Fe on Rh's site at the antiphase boundary on (110) in RhAl (Pm-3m) (with a shift of 1/2[1-11], after sliding sideways from the ideal structure) was studied in r²SCAN, where its magnetic moment of Fe at the site nearest the fault plane equals 2.50 μB and its magnetic moment of Fe far from the fault equals 0.75 μB.